MgPdGa (space group P-6m2, No. 187), neutral Mg-on-Ga antisite defect, 36-atom cell, from the pure elements by PET-OMat-S (machine-learned potential) => formation energy E_f 0.42 eV
YMn2Al5 (space group I4/mmm, No. 139), neutral Mn vacancy, 32-atom cell, from the pure elements by r2SCAN+rVV10 (remark: doubtful: it includes the strain energy of another functional's geometry) => formation energy E_f 1.47 eV